According to PBEsol, the In-Sn compound In₃Sn (space group I4/mmm) (remark: doubtful: the cell and its end members may not have kept one structure) has an energy of mixing from In and Sn in the I4/mmm structure of 6.048 meV/atom.
According to r2SCAN, InSn3 (space group I4/mmm) (remark: doubtful) has an energy of mixing from In and Sn in the I4/mmm structure of 0.457 meV/atom.